Simulation summary

## SrPbMnBr6 [P-31c]
r2SCAN+U+rVV10 shifted to the HSE06 gap results
index of refraction at 589 nm for light polarized perpendicular to the c-axis: 2.07
refractive index along the c axis at 589 nm: 2.03

## Pb3(AsO4)2 [P21/c]
r2SCAN meta-GGA results
average Bader charge of Pb: 1.49 e
average Bader charge of As: 2.78 e
average Bader charge of O: -1.25 e